First-principles data

Within HSE06 ΔSCF on r2SCAN geometries, a substitutional Be impurity at the In site next to a vacant P site (BeIn–VP) in cubic indium phosphide (space group F-43m, no. 216) (charge +2, atom: Be with 3 P at 2.14 Å, part of the defect) (remark: such values missed their lab check, which had only other elements; one k-point can split like atoms by about 0.3 eV) is found to have a core-level Be 1s binding-energy shift (relative to Be on In's site at charge -1) of 1.05 eV.

As on N's site next to Be on Ga's site in wurtzite GaN (space group P63mc) (charge +1, atom: Be with 3 N at 1.68 to 1.74 Å and 1 As at 2.21 Å, part of the defect) was studied in r2SCAN ΔSCF (remark: such values missed their lab check, which had only other elements), where its core-level Be 1s binding-energy shift (relative to Be on Ga's site at charge -1) equals 0.80 eV.